Calculated properties

Cs<sub>3</sub>Ba<sub>2</sub>PuO<sub>6</sub> (space group C2/m); r2SCAN+U; magnetization: 0.13 T
NiRhCu (space group P3m1); r2SCAN; magnetization: 0.41 T; spin polarization ratio at the Fermi level: -40 %
Ba8InSn2 (space group Immm); r2SCAN; magnetization: 0.060 T; spin polarization ratio at the Fermi level: 28 %
RbCaPuCl6 (space group P-31c); r2SCAN+U; magnetization: 0.19 T
CuCdCr<sub>4</sub>S<sub>8</sub> (space group F-43m); r2SCAN; magnetization: 0.50 T; spin polarization ratio at the Fermi level: 95 %
AgCu<sub>2</sub>SiF<sub>8</sub> (space group P-1); r2SCAN+U; magnetization: 0.079 T
Ti<sub>5</sub>WMn<sub>6</sub> (space group Cmmm); r2SCAN; magnetization: 0.22 T; spin polarization ratio at the Fermi level: -75 %
RbPuTiBr<sub>6</sub> (space group Cc); r2SCAN+U+rVV10; magnetization: 0.25 T